DFT results

(101) ordered Hf₀.₈Zr₀.₂Co surface [P4/mmm], 9.2 Å slab by r2SCAN+rVV10 (remark: doubtful: it includes the strain energy of another functional's geometry) -> specific surface energy 2.84 J m-2
CaScNi2Al4 [Amm2], (010) surface, 4.0 Å film by HSE (remark: doubtful: it includes the strain energy of another functional's geometry) -> specific surface energy 1.51 J m-2